Relaxed structures from a DFT study of Au on Ga's site at the As core of the 90° Shockley partial in GaAs (F-43m)

They can include metastable forms and reference structures, such as a clean host or a free molecule. Learned potentials proposed many of the starting structures, and made any amorphous part.

The defect in the dipole's cell (As288AuGa287), relaxed in r2SCAN:
576
Lattice="19.6274 -19.6999 0.0151 21.968 19.6999 -0.0305 0 0 16.0337" pbc="T T T"
As 20.427 -16.828 0.01
Ga 22.72 -16.002 0.01
As 15.68 -13.526 0.011
As 22.62 -13.545 0.008
Ga 18.002 -12.708 0.012
As 10.982 -10.243 0.022
As 17.97 -10.247 0.008
As 24.875 -10.245 0.001
Ga 20.291 -9.435 0.006
As 20.338 -6.976 -0.001
As 27.207 -7 0.013
Ga 8.595 -6.113 0.017
As 36.228 -3.792 -0.01
As 8.504 -3.658 0.016
As 29.567 -3.744 0.018
Ga 3.807 -2.868 0.014
Ga 18.201 -2.865 -0.004
As 18.541 -0.421 -0.002
Ga 1.101 0.413 0.021
As 35.446 2.834 0.006
As 21.145 2.871 -0.006
Ga 23.476 3.706 -0.009
Ga 37.757 3.716 -0.011
Ga 16.64 3.754 -0.002
As 30.601 6.121 0.034
As 16.705 6.19 0.002
As 23.582 6.162 -0.003
Ga 18.999 6.992 -0.003
Ga 25.91 6.979 0.001
Ga 32.94 6.969 0.001
As 12.126 9.402 -0.007
As 19.015 9.439 0
As 25.944 9.44 -0.002
Ga 14.416 10.212 0.026
Ga 21.313 10.264 -0.007
Ga 28.27 10.266 0.011
As 21.271 12.719 -0.013
As 28.245 12.729 -0.006
Ga 16.68 13.466 -0.007
Ga 23.575 13.543 -0.014
As 23.469 15.997 -0.022
Ga 18.848 16.8 -0.019
Ga 29.508 -6.201 0.12
As 3.443 -0.419 0.078
Ga 7.906 0.392 0.058
Ga 30.586 3.639 0.091
As 14.395 12.652 0.072
Ga 31.874 -3.008 0.217
Ga 13.891 0.619 0.265
As 32.433 -0.617 0.731
Ga 11.647 0.604 1.3
As 34.727 -0.611 1.745
Ga 12.183 -6.045 1.943
As 12.247 -3.564 1.851
As 28.793 -0.463 1.944
Ga 24.339 0.419 1.922
As 10.971 2.924 1.896
Ga 8.702 7.002 1.945
As 16.98 -16.814 2.013
Ga 19.285 -15.985 2.016
As 19.169 -13.533 2.012
As 26.043 -13.513 1.988
Ga 14.472 -12.738 2.016
Ga 21.475 -12.718 2.009
As 14.468 -10.256 2.009
As 21.438 -10.263 2.007
As 28.304 -10.267 1.99
Ga 30.613 -9.52 2.008
Ga 9.817 -9.381 2.03
Ga 16.803 -9.429 2.014
Ga 23.74 -9.439 2.006
As 16.848 -6.961 2.015
As 23.765 -6.986 2.004
As 9.831 -6.891 2.017
Ga 26.067 -6.179 2
Ga 19.187 -6.149 2.006
As 5.022 -3.67 2.026
As 19.32 -3.69 2.011
As 26.174 -3.721 1.994
Ga 35.107 -3.032 2.009
Ga 21.661 -2.86 1.991
Ga 28.473 -2.921 2.009
Ga 14.692 -2.805 1.978
As 21.982 -0.411 1.979
Ga 17.507 0.413 2.029
Ga 39.271 0.433 1.973
As 4.235 2.867 1.999
As 17.717 2.871 2.002
As 24.642 2.87 1.983
Ga 34.154 3.582 2.01
Ga 6.49 3.747 1.96
Ga 20.021 3.698 2.002
Ga 27.011 3.676 1.994
Ga 13.212 3.814 1.967
As 27.088 6.145 1.999
As 34.101 6.082 1.995
As 13.27 6.232 2.002
As 20.125 6.154 2.002
Ga 15.571 6.986 2.009
Ga 22.433 6.986 2.002
Ga 29.434 6.956 2.043
As 15.574 9.422 2.024
As 22.467 9.445 2
As 29.462 9.441 2.016
Ga 17.865 10.24 2.008
Ga 24.781 10.273 2.001
As 17.83 12.688 2.008
As 24.755 12.733 1.995
Ga 20.114 13.523 1.996
Ga 27.074 13.57 2.001
As 20.003 15.977 1.985
Ga 22.283 16.815 1.981
As 21.955 19.272 1.986
As 30.619 -7.094 2.062
Ga 32.897 -6.298 2.125
Ga 7.344 -2.794 2.063
As 15.215 -0.394 2.057
Ga 4.645 0.42 2.065
As 31.708 2.782 2.14
As 32.856 -3.866 2.24
As 7.028 -0.342 2.202
Ga 31.036 0.406 2.457
As 11.759 -0.362 3.631
Ga 11.195 -2.751 3.912
As 38.074 -0.428 3.915
Ga 27.648 0.416 3.897
Ga 35.691 0.419 3.881
Ga 9.857 3.793 3.924
As 9.845 6.224 3.941
As 20.437 -16.825 4.018
Ga 22.73 -15.998 4.021
As 15.675 -13.539 4.015
As 22.617 -13.548 4.014
Ga 17.999 -12.717 4.014
Ga 24.908 -12.727 4.006
As 10.982 -10.254 4.027
As 17.971 -10.258 4.012
As 24.864 -10.28 4.006
Ga 27.159 -9.483 3.995
Ga 13.307 -9.381 4.005
Ga 20.29 -9.442 4.01
As 20.327 -6.984 4.008
As 27.153 -7.049 4
As 13.331 -6.893 3.982
Ga 29.457 -6.328 4.014
Ga 22.636 -6.154 4.003
Ga 15.689 -6.104 4.019
Ga 8.673 -5.998 4.027
As 29.46 -3.912 3.995
As 36.237 -3.767 4.032
As 22.767 -3.699 3.999
As 15.789 -3.638 4.028
As 8.701 -3.492 4.03
Ga 3.782 -2.879 4.019
Ga 25.081 -2.876 3.993
Ga 18.175 -2.847 4.015
As 3.44 -0.425 4.018
As 25.353 -0.422 3.969
Ga 1.124 0.42 3.995
Ga 14.058 0.396 4.047
Ga 20.882 0.418 4.02
As 28.149 2.839 4.022
As 14.288 2.87 3.957
As 21.158 2.87 4.002
As 35.414 2.862 3.996
As 7.573 2.991 3.989
Ga 16.582 3.685 4.002
Ga 23.49 3.699 3.994
Ga 37.752 3.703 3.979
As 16.678 6.141 4.013
As 23.595 6.162 4
Ga 12.135 7.006 4.004
Ga 18.978 6.961 4.007
Ga 25.923 6.992 4.001
Ga 32.94 6.953 4.009
As 12.13 9.43 4.013
As 19.005 9.413 4.009
As 25.966 9.462 4.001
Ga 14.435 10.194 4.04
Ga 21.303 10.249 4.006
Ga 28.298 10.308 4.011
As 21.266 12.705 4.003
As 28.304 12.79 4
Ga 16.692 13.482 4.022
Ga 23.568 13.531 3.998
As 23.453 15.985 3.987
Ga 18.85 16.82 3.981
As 18.532 -0.404 4.073
Ga 30.57 3.621 4.133
As 30.596 6.107 4.074
As 14.431 12.623 4.084
Ga 31.669 -3.04 4.243
Ga 8.069 0.602 4.287
As 31.155 -0.633 4.772
Ga 10.309 0.592 5.325
As 28.85 -0.609 5.756
As 34.775 -0.476 5.927
Ga 39.248 0.42 5.929
As 10.942 2.915 5.904
As 16.957 -16.824 6.016
Ga 19.27 -15.998 6.02
As 19.158 -13.542 6.021
As 26.041 -13.511 6.024
Ga 14.509 -12.697 6.019
Ga 21.467 -12.727 6.019
As 21.428 -10.271 6.016
As 28.305 -10.269 5.998
As 14.486 -10.229 6.006
Ga 30.605 -9.491 6.026
Ga 9.818 -9.386 6.03
Ga 16.818 -9.42 6.014
Ga 23.73 -9.449 6.007
As 30.613 -7.063 5.994
As 16.86 -6.961 6.01
As 23.748 -6.999 6.007
As 9.831 -6.896 6.028
Ga 26.048 -6.208 5.999
Ga 19.195 -6.15 6.014
Ga 12.18 -6.048 6.007
As 26.132 -3.76 6.006
As 4.997 -3.7 6.015
As 19.33 -3.695 6.01
As 12.235 -3.562 6.005
Ga 28.425 -3.013 5.975
Ga 21.668 -2.866 6.012
Ga 35.078 -2.941 6.016
Ga 7.305 -2.813 6.013
As 21.996 -0.419 6.018
Ga 24.315 0.432 6
As 4.231 2.872 6.013
As 17.697 2.867 6.012
As 24.624 2.88 6.009
Ga 6.497 3.749 6.017
Ga 13.231 3.708 5.973
Ga 20.016 3.686 6.004
Ga 26.977 3.706 6
Ga 34.234 3.697 6.038
As 20.121 6.146 6.011
As 13.255 6.158 5.994
As 27.076 6.167 6.013
As 34.154 6.16 6.011
Ga 8.706 6.993 5.961
Ga 15.551 6.959 6.02
Ga 22.433 6.974 6.005
Ga 29.419 6.982 6.048
As 15.566 9.401 6.043
As 22.464 9.433 6.008
As 29.456 9.458 6.023
Ga 17.862 10.22 6.015
Ga 24.779 10.257 6.006
As 17.833 12.665 6.018
As 24.746 12.716 6.001
Ga 20.111 13.528 6.007
Ga 27.063 13.547 5.998
As 20.004 15.986 5.989
Ga 22.286 16.825 5.99
As 21.972 19.284 5.965
Ga 32.901 -6.288 6.092
Ga 14.648 -2.778 6.056
As 6.748 -0.405 6.093
Ga 4.467 0.41 6.055
Ga 17.332 0.421 6.071
As 32.867 -3.853 6.172
As 14.937 -0.328 6.197
As 31.908 2.832 6.151
Ga 32.55 0.449 6.462
As 10.199 -0.389 7.636
Ga 29.493 -6.184 7.936
Ga 10.818 -2.775 7.912
As 25.52 -0.429 7.94
Ga 27.906 0.428 7.896
Ga 35.927 0.395 7.883
Ga 9.871 3.758 7.923
As 20.427 -16.829 8.027
Ga 22.719 -16.002 8.026
As 15.679 -13.528 8.027
As 22.62 -13.545 8.022
Ga 18.001 -12.709 8.027
Ga 24.902 -12.688 8.015
As 10.982 -10.243 8.038
As 17.969 -10.248 8.024
As 24.874 -10.244 8.012
Ga 13.317 -9.409 8.015
Ga 20.289 -9.435 8.02
Ga 27.178 -9.446 7.999
As 20.333 -6.977 8.025
As 27.198 -6.998 7.991
As 13.36 -6.937 7.991
Ga 22.655 -6.155 8.021
Ga 8.596 -6.113 8.034
Ga 15.71 -6.135 8.018
As 36.228 -3.795 8.001
As 8.504 -3.658 8.033
As 15.84 -3.68 8.012
As 22.785 -3.696 8.022
As 29.56 -3.729 8.011
Ga 3.806 -2.868 8.031
Ga 18.201 -2.866 8.018
Ga 25.114 -2.878 8.023
As 18.541 -0.422 8.018
As 38.222 -0.436 7.965
Ga 1.101 0.413 8.038
Ga 20.863 0.42 8.002
As 35.444 2.832 8.02
As 7.627 2.87 7.997
As 21.145 2.87 8.013
As 28.188 2.868 7.98
As 14.359 3.003 8.011
Ga 23.476 3.706 8.012
Ga 37.755 3.714 8.004
Ga 16.641 3.753 8.018
As 30.602 6.118 8.046
As 9.838 6.191 7.957
As 16.706 6.188 8.026
As 23.582 6.161 8.015
Ga 12.13 6.975 7.995
Ga 19 6.991 8.017
Ga 25.911 6.979 8.02
Ga 32.94 6.968 8.016
As 12.12 9.408 8.005
As 19.015 9.438 8.024
As 25.945 9.439 8.017
Ga 14.414 10.209 8.047
Ga 21.313 10.263 8.013
Ga 28.271 10.265 8.028
As 21.272 12.718 8.013
As 28.245 12.729 8.012
Ga 16.671 13.463 8.014
Ga 23.576 13.542 8.007
As 23.469 15.997 7.996
Ga 18.848 16.798 7.995
As 3.442 -0.419 8.093
Ga 7.907 0.391 8.073
Ga 30.587 3.634 8.099
As 14.38 12.646 8.097
Ga 31.871 -3.006 8.229
Ga 13.891 0.619 8.286
As 32.43 -0.614 8.743
Ga 11.646 0.606 9.318
As 34.723 -0.613 9.759
As 30.529 -7.067 9.897
As 12.246 -3.564 9.868
As 10.969 2.927 9.912
As 16.978 -16.816 10.028
Ga 19.283 -15.988 10.032
As 19.167 -13.535 10.028
As 26.037 -13.524 10.001
Ga 14.474 -12.737 10.033
Ga 21.473 -12.721 10.024
As 14.469 -10.255 10.026
As 21.435 -10.265 10.02
As 28.287 -10.286 9.998
Ga 30.576 -9.483 10.01
Ga 9.818 -9.382 10.047
Ga 16.805 -9.429 10.031
Ga 23.739 -9.444 10.02
As 16.849 -6.961 10.036
As 23.79 -6.991 10.023
As 9.831 -6.891 10.033
Ga 19.189 -6.151 10.03
Ga 26.122 -6.204 10.026
Ga 12.182 -6.045 9.96
As 5.022 -3.67 10.043
As 19.319 -3.691 10.033
As 26.213 -3.741 10.024
Ga 35.103 -3.036 10.017
Ga 21.66 -2.861 10.02
Ga 14.691 -2.805 9.995
As 28.806 -0.464 9.957
As 21.984 -0.412 10.001
Ga 17.506 0.413 10.048
Ga 24.341 0.421 9.951
Ga 39.266 0.43 9.989
As 4.232 2.862 10.015
As 17.718 2.871 10.021
As 24.643 2.87 10.004
Ga 34.157 3.586 10.024
Ga 6.487 3.739 9.974
Ga 20.021 3.699 10.02
Ga 27.014 3.672 10.016
Ga 13.207 3.824 9.988
As 27.089 6.143 10.018
As 34.103 6.085 10.012
As 13.26 6.245 10.024
As 20.126 6.154 10.021
Ga 8.696 6.989 9.955
Ga 15.565 6.991 10.029
Ga 22.434 6.986 10.02
As 15.563 9.427 10.05
As 22.468 9.445 10.019
As 29.463 9.438 10.032
Ga 17.855 10.242 10.028
Ga 24.782 10.272 10.019
As 17.809 12.69 10.033
As 24.757 12.732 10.014
Ga 20.099 13.522 10.018
Ga 27.076 13.57 10.019
As 19.997 15.975 10.002
Ga 22.278 16.813 9.998
As 21.951 19.269 10.001
Ga 32.816 -6.283 10.136
Ga 28.521 -2.937 10.05
Ga 7.344 -2.793 10.08
As 15.215 -0.396 10.076
Ga 4.643 0.416 10.081
Ga 29.436 6.952 10.059
As 7.028 -0.342 10.218
As 31.713 2.796 10.151
As 32.85 -3.854 10.257
Ga 31.035 0.428 10.465
As 11.758 -0.361 11.648
Ga 11.194 -2.749 11.929
As 38.069 -0.429 11.932
Ga 27.663 0.4 11.92
Ga 35.687 0.42 11.899
Ga 9.856 3.796 11.941
As 20.428 -16.835 12.035
Ga 22.72 -16.014 12.037
As 22.6 -13.569 12.03
As 15.677 -13.538 12.032
Ga 24.891 -12.765 12.023
Ga 18 -12.717 12.031
As 10.983 -10.253 12.043
As 17.974 -10.257 12.029
As 24.822 -10.33 12.023
Ga 27.116 -9.562 12.012
Ga 13.307 -9.38 12.022
Ga 20.294 -9.442 12.027
As 27.167 -7.169 12.003
As 20.343 -6.985 12.026
As 13.329 -6.892 11.999
Au 29.537 -6.404 12.044
Ga 22.663 -6.159 12.022
Ga 15.688 -6.104 12.037
Ga 8.674 -5.998 12.044
As 29.565 -3.918 11.993
As 36.224 -3.763 12.049
As 22.783 -3.703 12.018
As 15.787 -3.639 12.045
As 8.7 -3.492 12.047
Ga 3.781 -2.88 12.036
Ga 25.106 -2.893 12.011
Ga 18.171 -2.847 12.033
As 3.438 -0.427 12.034
As 25.365 -0.434 11.988
Ga 1.119 0.412 12.011
Ga 20.881 0.42 12.037
As 28.156 2.83 12.042
As 14.284 2.873 11.972
As 21.158 2.872 12.019
As 35.414 2.865 12.013
As 7.572 2.991 12.005
Ga 16.579 3.688 12.018
Ga 23.491 3.701 12.012
Ga 37.752 3.703 11.995
As 16.675 6.143 12.029
As 9.839 6.228 11.958
As 23.596 6.164 12.017
Ga 12.118 7.044 12.019
Ga 18.975 6.963 12.023
Ga 25.925 6.991 12.019
Ga 32.942 6.955 12.025
As 19.001 9.415 12.025
As 12.092 9.478 12.028
As 25.968 9.461 12.018
Ga 21.3 10.249 12.022
Ga 28.299 10.306 12.027
As 21.262 12.705 12.018
As 28.305 12.789 12.016
Ga 16.641 13.485 12.038
Ga 23.565 13.531 12.014
As 23.451 15.984 12.004
Ga 18.841 16.816 11.998
As 18.531 -0.404 12.091
Ga 14.056 0.399 12.063
As 30.598 6.108 12.091
Ga 14.407 10.211 12.056
As 14.36 12.64 12.102
Ga 30.575 3.622 12.154
Ga 31.7 -2.95 12.257
Ga 8.069 0.603 12.304
As 31.177 -0.568 12.794
Ga 10.308 0.595 13.342
As 28.874 -0.63 13.775
As 34.774 -0.47 13.95
Ga 39.246 0.42 13.945
As 10.94 2.919 13.921
As 16.955 -16.824 14.034
Ga 19.268 -15.999 14.038
As 19.157 -13.543 14.039
As 26.037 -13.521 14.043
Ga 14.513 -12.691 14.036
Ga 21.467 -12.73 14.038
As 21.428 -10.273 14.036
As 28.294 -10.283 14.022
As 14.489 -10.225 14.023
Ga 23.732 -9.455 14.027
Ga 9.818 -9.386 14.047
Ga 16.821 -9.418 14.031
As 16.864 -6.959 14.025
As 23.787 -7.006 14.02
As 9.83 -6.896 14.045
Ga 26.122 -6.239 14.003
Ga 19.2 -6.149 14.027
Ga 12.178 -6.048 14.024
As 26.179 -3.786 14.007
As 4.997 -3.7 14.032
As 19.33 -3.695 14.023
As 12.233 -3.561 14.021
Ga 28.488 -3.061 13.966
Ga 21.669 -2.867 14.02
Ga 35.074 -2.938 14.042
Ga 7.305 -2.812 14.03
As 21.999 -0.419 14.031
Ga 24.319 0.431 14.009
As 4.228 2.867 14.03
As 17.696 2.868 14.027
As 24.626 2.88 14.023
Ga 6.494 3.742 14.036
Ga 13.227 3.72 13.982
Ga 20.014 3.688 14.02
Ga 26.981 3.702 14.017
As 20.12 6.147 14.025
As 13.246 6.171 14
As 27.078 6.164 14.03
As 34.16 6.169 14.029
Ga 8.702 6.984 13.984
Ga 15.544 6.967 14.032
Ga 22.432 6.975 14.02
As 22.464 9.434 14.023
As 29.456 9.458 14.04
Ga 17.853 10.223 14.027
Ga 24.779 10.258 14.021
As 17.817 12.669 14.021
As 24.747 12.717 14.015
Ga 20.099 13.527 14.016
Ga 27.063 13.548 14.014
As 19.999 15.986 14.005
Ga 22.282 16.822 14.007
As 21.97 19.281 13.983
Ga 30.578 -9.461 14.066
Ga 32.84 -6.273 14.13
Ga 14.646 -2.778 14.071
As 6.748 -0.404 14.11
Ga 4.466 0.407 14.072
Ga 17.33 0.422 14.086
Ga 34.243 3.71 14.057
Ga 29.42 6.982 14.066
As 15.557 9.409 14.051
As 30.551 -7.049 14.185
As 32.858 -3.837 14.185
As 14.937 -0.328 14.212
As 31.917 2.858 14.18
Ga 32.56 0.482 14.5
As 10.198 -0.389 15.653
Ga 10.817 -2.774 15.929
As 25.523 -0.431 15.946
Ga 27.914 0.42 15.898
Ga 35.932 0.397 15.901
Ga 9.871 3.76 15.943
Ga 24.903 -12.688 16.033
Ga 13.317 -9.408 16.031
Ga 27.18 -9.448 16.024
As 13.36 -6.936 16.006
Ga 22.661 -6.156 16.026
Ga 15.71 -6.134 16.032
As 15.84 -3.679 16.026
As 22.789 -3.697 16.023
Ga 25.118 -2.881 16.003
As 38.226 -0.435 15.984
Ga 20.862 0.421 16.013
As 7.627 2.871 16.016
As 28.19 2.863 15.998
As 14.358 3.003 16.019
As 9.839 6.192 15.981
Ga 12.134 6.972 16.011
